Cd2PbCl6 (P-31m) was studied in DFT-HSE06, where its calculated Eg equals 4.5 eV.
BiAsN (Cm) was studied in r²SCAN+rVV10, where its electron effective mass me* along the b direction equals 0.20 m₀, its electron effective mass along [100] equals 0.23 m₀ and its me* (⊥ ab) equals 10 m₀.
Within DFT-r2SCAN, CuRuYSi2 (I-4m2) is found to have a density of states at the Fermi level of 0.44 per eV per atom.
Ir3CoZr2Si4 (P-4m2) was studied in DFT-r2SCAN, where its ε2 at 0.5 eV excluding the intraband (Drude) term equals 56, its ε2 at 0.75 eV excluding the intraband (Drude) term equals 34, its ε2 at 1 eV excluding the intraband (Drude) term equals 24, its ε2 at 1.25 eV excluding the intraband (Drude) term equals 22, its ε2 at 1.5 eV excluding the intraband (Drude) term equals 22 and its ε2 at 2 eV excluding the intraband (Drude) term equals 20.
TlBeMnS3 (Cmcm) was studied in r²SCAN shifted to the HSE06 gap, where its calculated absorption onset relative to the band gap equals 0.56 eV, its direct optical absorption onset E_onset at 10 μm⁻¹ equals 2.03 eV, its optical absorption coefficient for vertical transitions at a wavelength of 589 nm equals 11 per μm and its photovoltaic efficiency limit of a 0.5 μm film from direct optical transitions equals 14.7 %.
Pt8Cr2V (Immm) was studied in DFT-r2SCAN, where its largest spin magnetic moment in an atom-centered sphere equals 2.99 Bohr magnetons.
Within DFT-r2SCAN, Mg2Ag3Au4 (C2/m) is found to have a real relative permittivity (n² − k²) at 633 nm of -17 and an ε″(633 nm) of 6.1.
LaMgNiCd (Cmc21) was studied in DFT-r2SCAN, where its average volume of lanthanum atoms by Bader partitioning equals 24.8 Å^3, its average volume of magnesium atoms by Bader partitioning equals 8.4 Å^3, its average volume of nickel atoms by Bader partitioning equals 24.3 Å^3 and its average volume of cadmium atoms by Bader partitioning equals 29.6 Å^3.
Pt3OsCe2Si4 (P-4m2) was studied in DFT-r2SCAN, where its average volume of cerium atoms by Bader partitioning equals 18.9 Å^3, its average volume of osmium atoms by Bader partitioning equals 21.4 Å^3, its average volume of platinum atoms by Bader partitioning equals 23.2 Å^3 and its average volume of silicon atoms by Bader partitioning equals 11.6 Å^3.
RbLiPuCl6 (P-31c) was studied in r²SCAN+rVV10, where its ab-plane hole mass equals 21 m₀.
KBH4 (P42/nmc) was studied in DFT-r2SCAN, where its elastic stiffness C11 equals 31.2 GPa, its elastic stiffness C12 equals 13.2 GPa, its elastic stiffness C13 equals 4.7 GPa, its elastic stiffness C33 equals 41.3 GPa, its elastic stiffness C44 equals 6.2 GPa and its elastic stiffness C66 equals 16.0 GPa.
KCa3C4O12 (R32) was studied in DFT-r2SCAN, where its dNN(C–O) equals 1.27 Å, its dNN(Ca–O) equals 2.29 Å and its dNN(K–O) equals 2.72 Å.